DFT results

InSb₂Se in C2/m was studied in r2SCAN+rVV10, where its ΔEf equals -0.3 eV atom⁻¹.